Computed values

With rev-vdW-DF2, we obtain for the band of the Si-O stretch of OH bonded to Si (mixed with the motion of the slab's own bonds; bend of OH bonded to Si; the lower in wavenumber of 2 such; 2 modes per cell) at the reacting site after the step O-Hf(C5H5)2Cl* + H2O → O-Hf(C5H5)2(OH)* + HCl (earlier: HfCp2Cl2 binds at O-H and loses Cl as HCl) on α-cristobalite SiO2(101) with a single-silanol density of 4.9 nm⁻² (in-plane cell area of 1.6 nm²) (remark: such values missed their lab check in r2SCAN+rVV10; the product may have lower forms) a harmonic band position averaged over modes with intensities as weights of 879 1/cm.
With DFT (r2SCAN), we obtain for Al on La's site next to Si on La's site in hexagonal La2O3 (P-3m1) (charge -1, C1 symmetry, local vibrational mode: the 7th highest of 7, mainly a stretch of O-Si) (remark: the structure may be metastable in r2SCAN; may lie within the host's longitudinal optical band) a fractional contribution to the kinetic energy of the mode from one oxygen atom located 1.78 Å from the defect silicon of 0.41, a KE(defect Si)/KE(mode) of 0.26, a fractional contribution to the kinetic energy of the mode from one oxygen atom located 1.72 Å from the defect silicon of 0.03 and a tilt of the defect Si atom's oscillation direction away from the c-axis of 59 °.
With rev-vdW-DF2 on r2SCAN+rVV10 geometries, we obtain for a single Br atom on a pristine freestanding 1H-WSe2 monolayer (remark: r2SCAN+rVV10 missed the one such barrier measured; bonds of the sheet break open; new bonds form within the sheet; the atom probably desorbs more easily than it passes; partly strain, at r2SCAN+rVV10's lattice constant) a penetration barrier through the sheet from the landing site of 7.53 eV.
Calculations on an In atom (bonded to 6 O; 3.94 Å from the defect) at an O vacancy holding two H (charge +2; as one H on metal and a hydroxyl; the missing O was bonded to 1 Ga and 3 Zn; nearest metals Zn at 1.9 Å, Zn at 2.0 Å, Zn at 2.3 Å, Ga at 3.1 Å and Zn at 3.4 Å) in amorphous mixed oxide of indium, gallium and zinc in the atomic proportions 2:1:3 with LAK on r2SCAN geometries (remark: such values missed their lab check, which had only other elements; a learned potential made the glass) yield a nuclear quadrupole interaction constant C_Q(¹¹⁵In) of 140 MHz.
Calculations on NH3-mediated water attack that cleaves the Si–O bond of Si(CH3)2(OH)-OSi(OH)3 (a molecular model of a low-κ organosilicate) in aqueous solution (with 3 extra explicit water molecules and 1 M etchant, via an associative route) with ωB97M-V/C-PCM//B3LYP-D4 (remark: this method missed its lab check) yield a ΔG‡(25 °C, largest rise from reactants or any earlier minimum) of 92.7 kJ/mol and a base-10 logarithm of the per-bond Eyring rate in s⁻¹ at 25 °C and an etchant concentration of 1 mol L⁻¹ of -3.5.
Calculations on the band of the C-C stretch of CH3 bonded to C (mixed with the rock of CH3 bonded to C; the higher in wavenumber of 2 such; 2 modes per cell) at the reacting site after the step N-H* + Hf(NEtMe)4 → N-Hf(NEtMe)3* + HNEtMe on AlN(10-10) with NH2 and H coadsorbed one per site on all first-layer Al and N atoms respectively (in-plane cell area of 0.9 nm²) with DFT (PBEsol) (remark: not checked against measurements; the product may have lower forms) yield a per-cell infrared absorption intensity for light polarized normal to the surface of 0.4 km/mol.
With DFT (r2SCAN), we obtain for a C-for-N substitution complexed with a N vacancy defect (CN–VN) in β-silicon nitride (at N sites with 3 Si neighbors (average 1.73 Å) and 3 Si neighbors (average 1.74 Å), spin moment 1 μB in the +1 charge state and 0 μB in the 0 charge state, with the +1 charge state in a metastable structure) (remark: one charge is never the lowest (negative U)) a configuration coordinate displacement ΔQ for the +1/0 transition of 3.56 amu^½ Å and a ΔR_max between charge states +1 and 0 of 0.56 Å.
Calculations on a single Co adatom on Co(0001) with 1/4 ML of adsorbed Cl with RPBE (remark: not checked against measurements; the adatom is only metastable, as it can enter the surface; a lower route may have been missed; the adatom is metastable, as it's lower once it enters or rearranges the surface; it may sink or react before it hops; the added element's arrangement is assumed) yield a lowest hopping diffusion barrier of 0.533 eV.